Simulation summary

## Al-decorated O vacancy (2 adjacent Hf replaced with 2 Al) in the vicinity of the a-HfO₂-on-a-In₂O₃ interface, a-HfO₂ side of interface 1, d = 0.0 Å
r2SCAN results
remark: one site in one model; a lower structure may be missing; not checked against measurements
passivation reaction energy (negative if exothermic) exchanging atoms with fcc Al and hcp Hf (Fermi level at mid-gap of amorphous In2O3): 6.76 eV